| Formula | Space group | Functional | Result |
|---|---|---|---|
| tetragonal CrMoNb6 | I4/mmm | DFT (r2SCAN) | imaginary part of the interband dielectric function at 3 eV 20; imaginary part of the interband dielectric function at 5 eV 17 |
| orthorhombic Cu6Pt5Zn | Immm | DFT (r2SCAN) | imaginary part of the interband dielectric function at 3 eV 11; imaginary part of the interband dielectric function at 5 eV 5.2 |
| orthorhombic Au5Cu6Ni | Cmmm | DFT (r2SCAN) | imaginary part of the interband dielectric function at 3 eV 7.8; imaginary part of the interband dielectric function at 5 eV 5.1 |
| orthorhombic NbPRu | Pnma | DFT (r2SCAN) | imaginary part of the interband dielectric function at 3 eV 22; imaginary part of the interband dielectric function at 5 eV 11 |
| monoclinic Mg2Pd4Zn3 | C2/m | DFT (r2SCAN) | imaginary part of the interband dielectric function at 0.5 eV 46; imaginary part of the interband dielectric function at 0.75 eV 34; imaginary part of the interband dielectric function at 1 eV 25; imaginary part of the interband dielectric function at 1.25 eV 18; imaginary part of the interband dielectric function at 1.5 eV 15; imaginary part of the interband dielectric function at 2 eV 9.9 |
| orthorhombic IrPY2 | Amm2 | DFT (r2SCAN) | imaginary part of the interband dielectric function at 0.5 eV 17; imaginary part of the interband dielectric function at 0.75 eV 29; imaginary part of the interband dielectric function at 1 eV 31; imaginary part of the interband dielectric function at 1.25 eV 25; imaginary part of the interband dielectric function at 1.5 eV 16; imaginary part of the interband dielectric function at 2 eV 18 |
| Ca5PtAg4 | P4/mmm | DFT (r2SCAN) | imaginary part of the interband dielectric function at 3 eV 4.0; imaginary part of the interband dielectric function at 5 eV 3.4 |
| monoclinic Ga2GeLa8 | C2/m | DFT (r2SCAN) | imaginary part of the interband dielectric function at 0.5 eV 88; imaginary part of the interband dielectric function at 0.75 eV 58; imaginary part of the interband dielectric function at 1 eV 45; imaginary part of the interband dielectric function at 1.25 eV 37; imaginary part of the interband dielectric function at 1.5 eV 32; imaginary part of the interband dielectric function at 2 eV 25 |
| NdNiGa2 | Cmmm | DFT (r2SCAN) | imaginary part of the interband dielectric function at 0.5 eV 36; imaginary part of the interband dielectric function at 0.75 eV 30; imaginary part of the interband dielectric function at 1 eV 25; imaginary part of the interband dielectric function at 1.25 eV 22; imaginary part of the interband dielectric function at 1.5 eV 19; imaginary part of the interband dielectric function at 2 eV 12 |
| tetragonal ordered Ta0.5Nb2.5Ir | P-4m2 | DFT (r2SCAN) | imaginary part of the interband dielectric function at 0.5 eV 78; imaginary part of the interband dielectric function at 0.75 eV 73; imaginary part of the interband dielectric function at 1 eV 65; imaginary part of the interband dielectric function at 1.25 eV 44; imaginary part of the interband dielectric function at 1.5 eV 42; imaginary part of the interband dielectric function at 2 eV 37 |
| Nb6SnTe | Pm-3 | DFT (r2SCAN) | imaginary part of the interband dielectric function at 0.5 eV 87; imaginary part of the interband dielectric function at 0.75 eV 56; imaginary part of the interband dielectric function at 1 eV 44; imaginary part of the interband dielectric function at 1.25 eV 41; imaginary part of the interband dielectric function at 1.5 eV 40; imaginary part of the interband dielectric function at 2 eV 30 |
| rhombohedral Ag2As2Na2Sr | R-3m | DFT (r2SCAN) | imaginary part of the interband dielectric function at 0.5 eV 5.1; imaginary part of the interband dielectric function at 0.75 eV 4.1; imaginary part of the interband dielectric function at 1 eV 3.4; imaginary part of the interband dielectric function at 1.25 eV 3.7; imaginary part of the interband dielectric function at 1.5 eV 5.0; imaginary part of the interband dielectric function at 2 eV 6.2 |
| monoclinic CoI2La4Pd | P2/m | r2SCAN+rVV10 | imaginary part of the interband dielectric function at 0.5 eV 21; imaginary part of the interband dielectric function at 0.75 eV 18; imaginary part of the interband dielectric function at 1 eV 17; imaginary part of the interband dielectric function at 1.25 eV 14; imaginary part of the interband dielectric function at 1.5 eV 14; imaginary part of the interband dielectric function at 2 eV 7.6 |
| orthorhombic B6ScY2 | Pbam | DFT (r2SCAN) | imaginary part of the interband dielectric function at 3 eV 11; imaginary part of the interband dielectric function at 5 eV 7.8 |
| Y2Cu3Zn2 | C2/m | DFT (r2SCAN) | imaginary part of the interband dielectric function at 3 eV 9.2; imaginary part of the interband dielectric function at 5 eV 5.5 |
| hexagonal HPuSe | P-6m2 | DFT (r2SCAN) | imaginary part of the interband dielectric function at 3 eV 3.4; imaginary part of the interband dielectric function at 5 eV 12 |
| tetragonal GeLaSn2 | P4/mmm | DFT (r2SCAN) | imaginary part of the interband dielectric function at 3 eV 12; imaginary part of the interband dielectric function at 5 eV 6.0 |
| Nb4AlC2S | P-6m2 | DFT (r2SCAN) | imaginary part of the interband dielectric function at 0.5 eV 76; imaginary part of the interband dielectric function at 0.75 eV 51; imaginary part of the interband dielectric function at 1 eV 53; imaginary part of the interband dielectric function at 1.25 eV 33; imaginary part of the interband dielectric function at 1.5 eV 22; imaginary part of the interband dielectric function at 2 eV 14 |
| tetragonal Nb2Rh3Zn | P4/mmm | DFT (r2SCAN) | imaginary part of the interband dielectric function at 3 eV 19; imaginary part of the interband dielectric function at 5 eV 13 |
| orthorhombic AlN2Ti4 | Cmcm | DFT (r2SCAN) | imaginary part of the interband dielectric function at 3 eV 14; imaginary part of the interband dielectric function at 5 eV 8.1 |
| monoclinic Ba2MgN4Re | P2_1/m | DFT (r2SCAN) | imaginary part of the interband dielectric function at 3 eV 0.71; imaginary part of the interband dielectric function at 5 eV 5.2 |
| tetragonal HfIr6Ru | P4/mmm | DFT (r2SCAN) | imaginary part of the interband dielectric function at 3 eV 20; imaginary part of the interband dielectric function at 5 eV 11 |
| orthorhombic Ga4LaRu | Pmma | DFT (r2SCAN) | imaginary part of the interband dielectric function at 3 eV 16; imaginary part of the interband dielectric function at 5 eV 11 |
| tetragonal In2NiSnTe | P4/mmm | r2SCAN+rVV10 | imaginary part of the interband dielectric function at 3 eV 21; imaginary part of the interband dielectric function at 5 eV 4.9 |
| hexagonal InTe3W3 | P6_3/m | r2SCAN+rVV10 | imaginary part of the interband dielectric function at 0.5 eV 0.18; imaginary part of the interband dielectric function at 0.75 eV 1.6; imaginary part of the interband dielectric function at 1 eV 2.6; imaginary part of the interband dielectric function at 1.25 eV 4.9; imaginary part of the interband dielectric function at 1.5 eV 4.9; imaginary part of the interband dielectric function at 2 eV 15 |
| tetragonal Ir2LaSn2 | I4/mmm | DFT (r2SCAN) | imaginary part of the interband dielectric function at 3 eV 12; imaginary part of the interband dielectric function at 5 eV 8.8 |
| Hf4Mn3Ru | P4/mmm | DFT (r2SCAN) | imaginary part of the interband dielectric function at 3 eV 21; imaginary part of the interband dielectric function at 5 eV 12 |
| hexagonal IrSn2Zr6 | P-62m | DFT (r2SCAN) | imaginary part of the interband dielectric function at 0.5 eV 45; imaginary part of the interband dielectric function at 0.75 eV 33; imaginary part of the interband dielectric function at 1 eV 27; imaginary part of the interband dielectric function at 1.25 eV 26; imaginary part of the interband dielectric function at 1.5 eV 25; imaginary part of the interband dielectric function at 2 eV 18 |
| orthorhombic Ag2Al4Ba | Cmmm | DFT (r2SCAN) | imaginary part of the interband dielectric function at 3 eV 13; imaginary part of the interband dielectric function at 5 eV 2.4 |
| hexagonal Ir12Si7Sr2 | P-6 | DFT (r2SCAN) | imaginary part of the interband dielectric function at 0.5 eV 65; imaginary part of the interband dielectric function at 0.75 eV 38; imaginary part of the interband dielectric function at 1 eV 29; imaginary part of the interband dielectric function at 1.25 eV 32; imaginary part of the interband dielectric function at 1.5 eV 33; imaginary part of the interband dielectric function at 2 eV 21 |
| tetragonal Nb2TiV | P4/mmm | DFT (r2SCAN) | imaginary part of the interband dielectric function at 0.5 eV 106; imaginary part of the interband dielectric function at 0.75 eV 66; imaginary part of the interband dielectric function at 1 eV 44; imaginary part of the interband dielectric function at 1.25 eV 26; imaginary part of the interband dielectric function at 1.5 eV 20; imaginary part of the interband dielectric function at 2 eV 18 |
| hexagonal AlHfSc | P6_3/mmc | DFT (r2SCAN) | imaginary part of the interband dielectric function at 3 eV 14; imaginary part of the interband dielectric function at 5 eV 6.8 |